rev-vdW-DF2 predicts that a substitutional Mo impurity at a lattice site 2.2 Å beneath the (110) surface of Nb (remark: this method missed its lab check on pure metals) has a substitution energy (Mo taken from solid Mo, Nb returned to solid Nb) of -0.19 eV and a segregation energy (from the like site 4.6 Å deep, negative if this site is favored) of 0.08 eV.

RPBE on rescaled rev-vdW-DF2 geometries predicts that Ru in place of one Si atom 2.7 Å below the Si-terminated hexagonal MoSi2(10-11) surface (remark: the same calculation in rev-vdW-DF2 missed its lab check on pure metals) has a substitution energy (Ru taken from solid Ru, Si returned to solid Si) of 1.40 eV and a segregation energy (from the like site 4.5 Å deep, negative if this site is favored) of -0.65 eV.

rev-vdW-DF2 gives F in place of one Rh atom 4.3 Å below the Al/Rh-terminated RhAl(110) surface (remark: this method missed its lab check on pure metals) a substitution energy (F taken from gaseous HF minus ½ H2, Rh returned to solid Rh) of 3.03 eV.

BEEF-vdW on rescaled rev-vdW-DF2 geometries predicts that Mn-doped stepped Ir(211) (one dopant atom on the Ir site 2.2 Å below the surface) (remark: the same calculation in rev-vdW-DF2 missed its lab check on pure metals; its moment differs between functionals, so its structure may too) has a substitution energy (Mn taken from a free Mn atom, Ir returned to solid Ir) of -4.23 eV and a segregation energy (from the like site 4.6 Å deep, negative if this site is favored) of -0.32 eV.